First-principles data

RhRu3 (P63/mmc) was studied in OFR2, where its density of states N(E) averaged over approximately EF ± 0.4 eV equals 0.924 states/eV per atom. CuPb2 (Fm-3m) was studied in PBEsol+D3 (remark: doubtful), where its density of states N(E) averaged over approximately EF ± 0.4 eV equals 0.593 states/eV per atom.